Computed values

| compound | space group | method | volume per atom [A^3/atom] |
|---|---|---|---|
| Al1 K1 P2 Rb2 | Ibam, #72 | r2SCAN+rVV10 | 29.7 |
| Co4 Mg1 O36 P12 | P1, #1 | r2SCAN | 11.5 |